In experiments on InN (P63mc), the Debye temperature is 660 K (298 K).
Task: estimate the GFN1-xTB (tight binding) result for rock-salt indium nitride.
Answer: longitudinal speed of sound in a polycrystal 5.428 km/s, transverse speed of sound in a polycrystal 3.106 km/s and elastic Debye temperature 422.8 K

Task: estimate the PET-MAD-S 1.6 (machine-learned potential) result for iridium monosilicide (P2$_{1}$3, No. 198).
Answer: longitudinal speed of sound in a polycrystal 4.813 km/s, transverse speed of sound in a polycrystal 2.390 km/s and elastic Debye temperature 336.8 K